{"compound": "AuCu I (110) surface", "system": "d_slab = 6.0 Å", "method": "RPBE", "E_vac − E_F [eV]": 4.37}
{"compound": "orthorhombic La-Co compound La2Co3 (110) surface", "space_group": "Cmce", "system": "d_slab = 4.3 Å", "method": "DFT-PBEsol", "E_vac − E_F [eV]": 2.26}
{"compound": "rutile vanadium(IV) oxide (100) surface", "system": "d_slab = 9.2 Å", "method": "DFT-PBEsol", "E_vac − E_F [eV]": 5.88, "observed": "VO2 (P21/c): work function 4.81 eV"}
{"compound": "trigonal titanium molybdenum nitride (TiMoN2)", "space_group": "P-3m1", "system": "(10-10) face, d_slab = 9.8 Å", "method": "DFT-PBEsol", "E_vac − E_F [eV]": 4.26}